DFT results

When tetragonal HfV₂Ga₄(101) surface (No. 139) (slab thickness = 12.0 Å) is calculated with HSE, the work function φ is 4.63 eV. When orthorhombic NbPtSi(001) surface (No. 62) (slab thickness = 3.7 Å) is calculated with HSE, the work function φ is 4.26 eV. When orthorhombic Ta₂Ge(100) surface (No. 62) (slab thickness = 6.8 Å) is calculated with r²SCAN, the work function φ is 3.46 eV. We ran GGA-PBEsol on orthorhombic MnCoB₂(010) surface (No. 26) (slab thickness = 11.9 Å) and found that its work function φ is 4.55 eV. When the (110) surface of Ti2CoIn (C2/m) (9.0 Å film) is calculated with BEEF-vdW, the work function φ is 3.41 eV. When monoclinic La₄Pd₂Ag₅(100) surface (No. 10) (slab thickness = 14.8 Å) is calculated with HISS, the work function φ is 3.49 eV. We ran HSE on tetragonal ZrNiCuSi₂(100) surface (No. 119) (slab thickness = 5.6 Å) and found that its work function φ is 4.56 eV. We ran r²SCAN on orthorhombic Ta₁₁Ru(001) surface (No. 71) (slab thickness = 13.7 Å) and found that its work function φ is 4.83 eV. We ran HSE on rhombohedral Zr₆AlO(11-20) surface (No. 148) (slab thickness = 8.4 Å) and found that its work function φ is 3.61 eV. When orthorhombic NbVMo₃(010) surface (No. 63) (slab thickness = 15.6 Å) is calculated with SG4, the work function φ is 3.73 eV. When orthorhombic Cu₅In(100) surface (No. 65) (slab thickness = 7.6 Å) is calculated with r²SCAN, the work function φ is 4.44 eV. We ran GGA-PBEsol on trigonal Zr₃Ta₂AlC₂(11-20) surface (No. 156) (slab thickness = 6.3 Å) and found that its work function φ is 3.33 eV. When hexagonal CrMo₂CN₂(11-20) surface (No. 187) (slab thickness = 4.2 Å) is calculated with r²SCAN, the work function φ is 4.16 eV. We ran r²SCAN on the (100) surface of La2Pd2Sn (P4/mbm) (11.7 Å film) and found that its work function φ is 2.55 eV. When tetragonal Fe₂CoPt(100) surface (No. 119) (slab thickness = 5.4 Å) is calculated with GGA-PBEsol, the work function φ is 4.77 eV. We ran GGA-PBEsol on the (110) surface of MoMn2Al (Fm-3m) (8.2 Å film) and found that its work function φ is 4.86 eV.